compound; system; theory; remark; switching barrier [meV per formula unit]
Sr/Mo co-substituted Pca2₁ ZrO2 (Sr on 6.25% of cation sites, Mo on 6.25% of cation sites); cell relaxed to zero stress, single Zr28Sr2Mo2O64 SQS, all units switched together via the tetragonal structure; DFT-r2SCAN; "not checked against measurements; probably an upper bound"; 2.1